First-principles data

DFT-PBE gives GeHf2O6 in C222 (+1.5% (100) biaxial strain) a V/N of 22.4 Å³ per atom.

DFT-PBEsol predicts that FeCo3Si4 in R3 has a magnetization M of 0.11 μ_B/atom.

DFT-PBE gives Fe3N4 in Fd-3m a mean density of states in a window of roughly ±0.4 eV centred on EF of 0.693 states/eV per atom, a spin polarisation near the Fermi level of -25.33 % and a maximum site-projected spin moment of 1.560 μB.

PET-MAD-S 1.6 (machine-learned potential) gives Pb3Si3N8 in R3 (remark: without LO-TO splitting) a highest phonon wavenumber at q = 0 (without LO–TO splitting) of 941 cm-1.

DFT-PBEsol gives zinc blende ZnS a VRH shear modulus G of 35.05 GPa, a Hill Young's modulus EH of 91.69 GPa, an elastic stiffness c11 of 108.0 GPa, an elastic stiffness c12 of 65.30 GPa and an elastic stiffness c44 of 48.85 GPa. In the lab, it shows a shear modulus of 31.2 GPa (β), a Young's modulus of 75 GPa (zincblende), a C11 of 98.1 GPa (zinc blende), a C12 of 65 GPa (sphalerite, single crystal, 298 K) and a C44 of 45.58 GPa (zincblende).

DFT-PBE predicts that antiperovskite Ca3SnO in Pm-3m has a VRH shear modulus G of 45.79 GPa, a Hill Young's modulus EH of 107.4 GPa, an elastic stiffness c11 of 106.9 GPa, an elastic stiffness c12 of 28.67 GPa and an elastic stiffness c44 of 50.89 GPa.

DFT-PBEsol gives CaBGeN in P4/nmm a unit-cell parameter a of 3.746 Å, a cell parameter along the c axis of 7.880 Å, a volumetric mass density of 4.131 g cm⁻³ and an average nearest-neighbour interatomic distance of 1.857 Å.

MACE-MPA-0 (machine-learned potential) gives Mn2CoNi in P4/mmm a VRH shear modulus G of 82.81 GPa, a Hill Young's modulus EH of 212.1 GPa, an elastic stiffness c11 of 215.6 GPa, an elastic stiffness c12 of 142.9 GPa, an elastic stiffness c13 of 125.9 GPa and an elastic stiffness c33 of 231.2 GPa.

r2SCAN+rVV10 gives Ca2N in R-3m a mean density of states in a window of roughly ±0.2 eV centred on EF of 0.267 states/eV per atom and a mean Fermi velocity ⟨vF⟩ of 5.170 10⁵ m/s.

r2SCAN+D3(BJ) predicts that arsenic triiodide in R-3 (uniaxial strain ∥ [1-100]: -0.8%) (remark: doubtful) has an average nearest-neighbour interatomic distance of 2.673 Å, a shortest bond length from As to its first coordination sphere of 2.672 Å and a longest As bond length in the first coordination shell of 3.199 Å.

rVV10 gives GeBiSbTe4 in R-3m a harmonic average of the effective mass of holes over crystal directions of 0.083 m0.

AM05 gives a nanosheet of TaAsCl (remark: doubtful) a work function Φ of 4.96 eV.

DFT-PBE predicts that WMoN2 in P-3m1 (+2% biaxial strain in the (10-10) plane, other dimensions held) has a mean density of states in a window of roughly ±0.2 eV centred on EF of 0.470 states/eV per atom and a mean Fermi velocity ⟨vF⟩ of 7.007 10⁵ m/s.

DFT-PBE gives HfZr2SiO8 in I-4 (at a pressure of 20 GPa) a V/N of 10.0 Å³ per atom.

RPBE predicts that a nanosheet of germanium monosulfide (biaxial strain ε∥ = +1.5%) has a CBM depth below vacuum of 3.10 eV.

GW (G₀W₀@PBE) gives ordered Sn0.125Si0.875 in P-43m a computed minimum direct band gap of 0.692 eV.